DFT results

We ran HSE on Pt3Ni4Ge4 in P3m1 and found that its D(E) averaged from about 0.4 eV below to about 0.4 eV above EF is 0.313 states/eV per atom.

When Sn_Co (6-fold site) in Hf4Co7Ge6 in Im-3m (1/14 substitution) is calculated with PBEsol+DMFT, the largest screened d-shell local moment in the paramagnetic phase is 0.208 Bohr magnetons and the largest instantaneous d-electron local moment is 1.423 Bohr magnetons.